Calculated properties

r2SCAN gives B2 BeCu a net magnetization of 0.0 μB/atom.

r²SCAN+U predicts that CrNaK2O4 in I-4, no. 82 has a net magnetization of 0.0 μB/atom.

r2SCAN gives BiAuCa2 in Cmcm, no. 63 a net magnetization of 0.0 μB/atom.

r2SCAN gives BaOs2O6 in I4122 a net magnetization of 0.0 μB/atom.

r²SCAN+U gives Cs2CrO3 in Cmce a net magnetization of 0.0 μB/atom.

r2SCAN predicts that Ni2MgP2 in I4/mmm, no. 139 has a net magnetization of 0.0 μB/atom.

r²SCAN+rVV10 gives WTi2B2C2 in P-6m2, no. 187 a net magnetization of 0.0 μB/atom.

r2SCAN gives Ir2Sr2GeAs in P21, no. 4 a net magnetization of 0.0 μB/atom.

r²SCAN+rVV10 gives NbCaSe2 in P-1, no. 2 a net magnetization of 0.0 μB/atom.

PBEsol predicts that CoTiB in P-62m, no. 189 has a net magnetization of 0.0 μB/atom.

r2SCAN gives RuCuBa2O6 in I4/mmm, no. 139 a net magnetization of 0.0 μB/atom.

r²SCAN+rVV10 predicts that V2ScRb3O8 in P-3m1, no. 164 has a net magnetization of 0.0 μB/atom.

r2SCAN predicts that Ca2C3 in Fdd2, no. 43 has a net magnetization of 0.0 μB/atom.

PBE gives CrB4 in Pnnm a net magnetization of 0.0 μB/atom.

HSE06 gives NeSrTa2O6 in P4/mmm, no. 123 a net magnetization of 0.0 μB/atom.

r2SCAN gives Pd2NiZr3 in Cmcm, no. 63 a net magnetization of 0.0 μB/atom.

r²SCAN+rVV10 gives RbGeCl3 in P21/m, no. 11 a net magnetization of 0.0 μB/atom.

r2SCAN gives CuZrF6 in I4/mmm a net magnetization of 0.0 μB/atom.

PBE gives Mn4Cu3LaO12 in Im-3, no. 204 a net magnetization of 0.5 μB/atom.

PBE predicts that SnCoLi2S4 in Pc, no. 7 has a net magnetization of 0.0 μB/atom.

HSE06 predicts that K2TcOF4 in P4/mmm has a net magnetization of 0.0 μB/atom.

r²SCAN+rVV10 predicts that TiZr2Se2S4 in P-3m1, no. 164 has a net magnetization of 0.0 μB/atom.

r2SCAN predicts that CaCoF6 in R-3 has a net magnetization of 0.1 μB/atom.

r2SCAN gives AlTlMn2Zr2 in Cmcm, no. 63 a net magnetization of 0.0 μB/atom.